Simulation summary

| compound | symmetry | case | theory | electron work function [eV] |
|---|---|---|---|---|
| Ca-Pd-Bi compound Ca₃Pd₄Bi₂ | C2/m, #12 | (110) facet, t_film = 8.4 Å | r2SCAN meta-GGA | 3.6 |
| La-Rh-Pd compound La₄RhPd | P4/mcc, #124 | (101) facet, t_film = 4.7 Å | HSEsol | 2.8 |
| Rh4Co | R-3m | (11-20) surface, 7.9 Å film | r2SCAN meta-GGA | 4.3 |
| Nb-Mo compound NbMo₂ | P3̄m1, #164 | (101̄0) facet, t_film = 7.8 Å | DFT-LDA | 3.8 |
| Zr2Ni4ZnAl | P-3m1 | (10-10) surface, 10.5 Å film | DFT-LDA | 3.9 |
| HfPtNiZn | I-4m2 | (100) surface, 9.9 Å film | DFT (PBEsol) | 4.4 |
| La3Pd2CuAl3 | P-62m | (10-10) surface, 18.8 Å film | SOGGA | 2.6 |
| Ni-Au-Cu-Sn compound Ni₃Au₂CuSn₆ | P3̄m1, #164 | (101̄0) facet, t_film = 10.6 Å | r2SCAN meta-GGA | 4.5 |
| V-Ni-Ga compound VNi₂Ga | I4/mmm, #139 | (100) facet, t_film = 7.8 Å | MGGAC | 4.7 |
| Ba-Ag-Bi compound BaAg₂Bi₂ | P4/nmm, #129 | (100) facet, t_film = 9.9 Å | DFT (PBEsol) | 3.9 |
| CaGa4 | I4/mmm | (100) surface, 13.0 Å film | r2SCAN meta-GGA | 3.9 |
| ordered YCuGe₀.₅Sn₀.₅(112̄0) | P3m1, #156 | t_film = 8.7 Å | DFT (PBEsol) | 3.8 |